We ran PBEsol on Ir5 Ta4 in I4/mmm, No. 139 and found that its formation energy is -0.57 eV/atom.

When Mg2 Rh2 Zn1 in P4/mbm, No. 127 is calculated with PET-OMat-S (machine-learned potential), the formation energy is -0.42 eV/atom.

When KAlC2O6 in R-3 is calculated with PBEsol+D3 (remark: doubtful: it includes the strain energy of another functional's geometry), the formation energy is -2.06 eV/atom.

We ran r2SCAN on Ag1 Br3 Rb1 in I4/m, No. 87 and found that its formation energy is -1.17 eV/atom.